Within PBEsol on HSE06 geometries, Ga on the P site in 3C-gallium monophosphide (charge -1, spin 1/2, about Cs symmetry, nucleus: Ga with 4 Ga at 2.35 to 2.52 Å, part of the defect and with the most spin) (remark: the isotropic part lacks core polarization) is found to have a Fermi contact term for ⁶⁹Ga of -7.06 MHz and a b(⁶⁹Ga) (axial hf term, A∥ = a + 2b) of 73.0 MHz.